[r2SCAN] 4H-CSi, Cr interstitial (Cr_i): distance from the Cr atom to its nearest neighbour, C (charge +3) = 2.04 Å, distance from the Cr atom to its nearest neighbour, C (charge +2) = 2.08 Å, distance from the Cr atom to its nearest neighbour, Si (charge +1) = 2.12 Å, distance from the Cr atom to its nearest neighbour, Si (charge 0) = 2.12 Å